Calculated properties

[DFT-r2SCAN] Cs₃LiSn₄ (Cmcm): average volume per atom = 48 Å³/atom